According to r²SCAN, the Au interstitial ($\mathrm{Au_{i}}$) in β-Si$_{3}$N$_{4}$ (energetically preferred configuration in each charge state) (remark: not checked against measurements) has a defect relaxation volume in charge state +1 at E$_{F}$ = E$_{VBM}$ of 4.9 Å^3, a relaxation volume in charge state +1 with the Fermi level at the conduction band minimum of 7.2 Å^3, a dE_f/dε_∥ ((001) biaxial strain, tension positive, charge state +1, E$_{F}$ = E$_{VBM}$) of -174 meV/% and a linear coefficient of E$_{f}$(ε) for uniaxial stress in the [100] direction, ε > 0 in tension, charge state +1, ε$_{F}$ at the VBM of -50 meV/%.
At the rev-vdW-DF2//r2SCAN+rVV10 level, the etch step HBr(g) → Br (on 1 Co and 1 Si) + H (on 1 Co and 1 Si) (HBr breaking its H-Br bond) on Si-Co-Si trilayer termination of clean CoSi$_{2}$(111) (1.10 nm² surface cell) (remark: not checked against measurements) shows an E$_{a}$ from the adsorbed state of 0.12 eV, a TS energy relative to separated reactants of -0.11 eV and an E$_{a}$,rev of 1.55 eV.